First-principles data

Formula & Symmetry & System & observed & Theory & Surface formation energy [J/m^2] \\
\hline
Pt5Si2 & I4/mcm & (103) surface & - & r²SCAN & 1.7 \\
La3Ta2N6 & I4/mmm & (105) surface plane & - & r²SCAN & 1.7 \\
TiBe & Pm-3m & (100) surface & - & r²SCAN & 2.8 \\
rock-salt TaC & Fm-3m & (100) surface & TaC (phase not stated): mean surface energy 1.29 J/m² (1373 K) & r2SCAN+rVV10 & 2.0 \\
AcIr3B2 & P6/mmm & (11-21) surface plane & - & r²SCAN & 1.4 \\
HfSeS & P2/m & (10-1) surface plane & - & r2SCAN+rVV10 & 0.3 \\
HgIn & R-3m & (11-20) surface plane & - & GGA-PBE & 0.3 \\
MoPt & Pmma & (001) surface & - & GGA-PBE & 2.2 \\
LaIr2Al2 & P4/nmm & (001) surface plane, another cut & - & r²SCAN & 1.7 \\
Ba2RhTaO6 & P-3m1 & (10-10) surface plane & - & r²SCAN & 0.4 \\
PdTlPb & F-43m & (111) surface plane & - & r2SCAN+rVV10 & 0.7 \\
LiYPd2 & Fm-3m & (211) surface & - & r²SCAN & 1.2 \\
Pt7Rh2Te8 & R3m & (0001) surface plane & - & r2SCAN+rVV10 & 0.7 \\
ThScGe & I4/mmm & (112) surface plane & - & r²SCAN & 1.2 \\
CaAuPb & P-6m2 & (0001) surface plane & - & r²SCAN & 0.8 \\
CaPtAlSi2 & I4mm & (101) surface plane & - & r²SCAN & 1.1 \\
ε-W2C & - & (10-11) surface plane & - & r²SCAN & 2.9 \\
ScRuGe & P-62m & (10-11) surface & - & r²SCAN & 2.0 \\
PtGa & P6_3/mmc & (11-20) surface plane & - & r²SCAN & 1.3 \\
BaMg2P2 & P-3m1 & (01-11) surface plane & - & r2SCAN+rVV10 & 0.6 \\
CaAgSi & Imm2 & (011) surface & - & r²SCAN & 0.8 \\
Rh3Ir2Sn2P & I4mm & (001) surface plane & - & r²SCAN & 0.5 \\
MgRhAu & P4/nmm & (001) surface plane & - & r²SCAN & 0.7 \\
CdI2-type MgI2 & - & (01-13) surface plane & - & r2SCAN+rVV10 & 0.2 \\